According to r²SCAN+rVV10, initially clean beta-Si₃N₄(101̄0) after adsorption of 3.0 × 10¹⁴ HCl molecules/cm² (periodic surface cell, 1.32 nm² in area) (remark: a rebuilt layer, which a real surface needn't reach; from a provisional projection) has an average H–N ICOHP of added H bonded to 1 N of -8.59 eV and an average H–N ICOBI of added H atoms coordinated to 1 N of 0.83.